DFT results

## SrC2 (strontium acetylide) (space group P4_2/mnm, no. 136)
rVV10 results
lowest Γ-point phonon frequency excluding acoustic modes (imaginary reported as negative): -75.71 1/cm

## SrB2SiO6 (space group R-3, no. 148), lattice parameters set to CaB2SiO6 values
r²SCAN results
lowest Γ-point phonon frequency excluding acoustic modes (imaginary reported as negative): 166.1 1/cm

## CsRb2NbSe3Te (space group Cm, no. 8)
r²SCAN results
lowest Γ-point phonon frequency excluding acoustic modes (imaginary reported as negative): 30.61 1/cm

## SiSn (space group Pmm2)
GGA-PBEsol results
lowest Γ-point phonon frequency excluding acoustic modes (imaginary reported as negative): 57.56 1/cm
isotropic average of the lattice thermal conductivity tensor at room temperature: 26.57 W m⁻¹ K⁻¹
direction-averaged lattice contribution to the thermal conductivity at room temperature with every element isotopically pure: 29.17 W m⁻¹ K⁻¹

## InMgBi (space group F-43m, no. 216), at p = 3 GPa
PET-OMAD-S (machine-learned potential) results
lowest Γ-point phonon frequency excluding acoustic modes (imaginary reported as negative): 103.8 1/cm

## orthorhombic Ag3Sn
GGA-PBEsol results
lowest Γ-point phonon frequency excluding acoustic modes (imaginary reported as negative): 67.09 1/cm

## CoTe5 (space group P2/m, no. 10)
DFT-LDA results
lowest Γ-point phonon frequency excluding acoustic modes (imaginary reported as negative): -62.08 1/cm

## Y2AgF8 (space group C2/m, no. 12)
HSE results
lowest Γ-point phonon frequency excluding acoustic modes (imaginary reported as negative): 66.80 1/cm

## Ti4Cr (space group I4/m)
r²SCAN results
lowest Γ-point phonon frequency excluding acoustic modes (imaginary reported as negative): 54.36 1/cm

## Cs2RbCdF6 (space group C2/m, no. 12)
r²SCAN results
lowest Γ-point phonon frequency excluding acoustic modes (imaginary reported as negative): 18.21 1/cm

## Zn6TeS4Se (space group Cm, no. 8)
PET-OMAD-S+D3(BJ) (machine-learned potential) results
lowest Γ-point phonon frequency excluding acoustic modes (imaginary reported as negative): 53.45 1/cm

## TaNbFe (space group Imma, no. 74)
HSE results
lowest Γ-point phonon frequency excluding acoustic modes (imaginary reported as negative): -59.84 1/cm

## AlHBr (space group Immm, no. 71), lattice parameters set to TlHBr values
r²SCAN results
lowest Γ-point phonon frequency excluding acoustic modes (imaginary reported as negative): -108.9 1/cm
average high-frequency dielectric constant: 3.933
n∞ (orientational average): 1.983

## YSbV2O8 (space group I-4m2, no. 119)
DFT-LDA results
lowest Γ-point phonon frequency excluding acoustic modes (imaginary reported as negative): 60.11 1/cm

## InGa2Al3Sb6 (space group P3m1, no. 156)
DFT-LDA results
lowest Γ-point phonon frequency excluding acoustic modes (imaginary reported as negative): 27.55 1/cm

## In5AlAs6 (space group R3, no. 146)
r²SCAN results
lowest Γ-point phonon frequency excluding acoustic modes (imaginary reported as negative): 45.16 1/cm